ScBe4C2N (space group R3m) (ion: Be, by: vacancy, directions: 1) was studied in a learned potential (on structures that it relaxed and DFT didn't), where its Em(V_Be) along the lowest-barrier path (MLIP) equals 0.70 eV.